DFT results

Within DFT-r2SCAN, a neutral Cu vacancy (8-fold site) in Zr2PdNiCu2Ga2 (P-4m2) (32-atom cell, from the pure elements) is found to have a formation energy of -0.14 eV.